{"formula": "polar orthorhombic (Pca21) Hf₀.₅Zr₀.₅O₂ with Ba on 6.25% of the cation sites and W on 6.25% of the cation sites", "case": "zero stress, single Hf₁₄Zr₁₄Ba₂W₂O₆₄ SQS, single domain, axis 1 ∥ long axis, axis 3 ∥ P (fluorite reference)", "xc": "r2SCAN+rVV10", "clamped-ion piezoelectric stress constant e33 [C/m2]": 0.59, "e33, ionic part [C/m2]": -2.93, "clamped-ion elastic stiffness constant c33 [GPa]": 428}